Calculated properties

Crystal & System & Theory & Remark & Result \\
\hline
dissociation step *CHCHCHC → *CHCHCH + *C on the (100) facet of Rh & - & rev-vdW-DF2 & - & r‡(C–C), breaking bond 1.66 Å; abs(ν$_{imag}$) at the TS, rigid slab 205 cm⁻¹; net atomic Bader charges summed over the adsorbate in the transition state -0.71 e; ZPE difference between transition state and initial state -0.04 eV \\
the reaction CH3CCH* → CH3C* + CH* on Co/Si-terminated CoSi2(110) & - & rev-vdW-DF2 & - & r‡(C–C), breaking bond 2.53 Å; abs(ν$_{imag}$) at the TS, rigid slab 289 cm⁻¹; net atomic Bader charges summed over the adsorbate in the transition state -2.65 e; ZPE difference between transition state and initial state -0.09 eV \\
elementary step CHCHCHCC* + * → CHCHCC* + CH* on Al-terminated Ni$_{2}$Al$_{3}$(10$\bar{1}$1) & - & rev-vdW-DF2 & - & r‡(C–C), breaking bond 2.07 Å; abs(ν$_{imag}$) at the TS, rigid slab 311 cm⁻¹; net atomic Bader charges summed over the adsorbate in the transition state -5.07 e; ZPE difference between transition state and initial state -0.12 eV \\
elementary step CHCHCHCCH* + * → CHCHCH* + CHC* on Al-terminated NiAl(100) & - & rev-vdW-DF2 & - & r‡(C–C), breaking bond 2.21 Å; abs(ν$_{imag}$) at the TS, rigid slab 302 cm⁻¹; net atomic Bader charges summed over the adsorbate in the transition state -4.01 e; ZPE difference between transition state and initial state -0.07 eV \\
formation of CH$_{2}$CN* and CH$_{2}$* from CH$_{2}$C(CH$_{2}$)N* on the Si-terminated (111) face of NiSi$_{2}$ precoated with silicon at 15.6 at./nm² & surface cell area 1.15 nm² & rev-vdW-DF2 & the surface itself rearranges; the barrier may be too low, as DFT didn't follow the whole path & r‡(C–C), breaking bond 2.77 Å; abs(ν$_{imag}$) at the TS, rigid slab 216 cm⁻¹; net atomic Bader charges summed over the adsorbate in the transition state -1.90 e; ZPE difference between transition state and initial state -0.15 eV \\
reaction CH3C* → CH3* + C* on Al-terminated D023-ZrAl3(110) & - & rev-vdW-DF2 & - & r‡(C–C), breaking bond 2.22 Å; abs(ν$_{imag}$) at the TS, rigid slab 432 cm⁻¹; net atomic Bader charges summed over the adsorbate in the transition state -2.35 e; ZPE difference between transition state and initial state -0.09 eV \\
the reaction CHCCHCH2CHC* → CCHCH2CHC* + CH* on Pt(111) & - & rev-vdW-DF2 & the saddle has no imaginary mode on a rigid slab & r‡(C–C), breaking bond 1.90 Å; net atomic Bader charges summed over the adsorbate in the transition state -0.39 e; ZPE difference between transition state and initial state -0.06 eV \\